Task: estimate the r²SCAN+U result for AlVBO4 in Pnma.
Answer: volume per atom 9 A^3/atom

Q: What does r²SCAN+rVV10 give for SrLuAuTe3 in Cmcm?
A: The total magnetic moment per atom is 0.0 μ_B/atom.

Q: What does r²SCAN give for orthorhombic Ta₄Mn₅CoAl₂ in Amm2, no. 38?
A: The volume per atom is 14 A^3/atom.

Q: What does HSE give for rhombohedral Au₂P₂S₆ in R3̄m, no. 166?
A: The computed direct band gap is 2.08 eV and the computed fundamental gap including spin–orbit effects is 1.88 eV.

Task: estimate the r²SCAN result for tetragonal Mn₃Pd in P4̄m2, no. 115.
Answer: G 47 GPa and tensile modulus 123 GPa

Task: estimate the r²SCAN result for the trigonal Ni₂Cu₃(011̄2) surface in P3̄m1, no. 164.
Answer: vacuum work function 4.8 eV

Q: What does r²SCAN give for the rock salt CoO(100) surface in Fm3̄m, no. 225?
A: The ionization potential (IP) is 3.9 eV.

Q: What does r²SCAN give for monoclinic Al₃NbO₆ in C2/m, no. 12?
A: The formation energy from the elements is -3.1 eV atom⁻¹.

Task: estimate the r²SCAN result for triclinic MgRu₂O₅ in P1̄, no. 2.
Answer: formation energy from the elements -1.5 eV atom⁻¹

Task: estimate the r²SCAN+U result for monoclinic Mg₄V₃O₇ in C2/m, no. 12.
Answer: formation energy from the elements -2.7 eV atom⁻¹

Task: estimate the r²SCAN+U result for olivine-type CoPO₄.
Answer: computed direct band gap 1.63 eV

Q: What does r²SCAN+U give for monoclinic CuCd₄O₅ in C2/c, no. 15?
A: The volume per atom is 12 A^3/atom.